First-principles data

With optB88-vdW, we obtain for a (010)-oriented α-WP₂ surface (film 9.4 angstroms in thickness) an electronic density of states near the Fermi level (within about 0.2 eV) of 0.447 states/eV per atom. With DFT-HSE06, we obtain for a (10-11)-oriented CoNi surface (P-3m1, #164) (film 6.2 angstroms in thickness) (remark: doubtful: the cells may be in different spin or electronic states, so their differences needn't come from the stated change) an electronic density of states near the Fermi level (within about 0.2 eV) of 0.263 states/eV per atom, an electron spin polarization in an energy window around EF of -17.42 % and a maximum site-projected spin moment of 2.123 μB. With MS-PBEl, we obtain for a (010)-oriented Fe₅NiAl₆ surface (Cmmm, #65) (film 12.1 angstroms in thickness) an electronic density of states near the Fermi level (within about 0.2 eV) of 0.570 states/eV per atom, an electron spin polarization in an energy window around EF of -6.23 % and a maximum site-projected spin moment of 2.304 μB. With DFT (LDA), we obtain for a (100)-oriented LaAg₂Zn₂ surface (I4/mmm, #139) (film 4.3 angstroms in thickness) an electronic density of states near the Fermi level (within about 0.2 eV) of 0.919 states/eV per atom.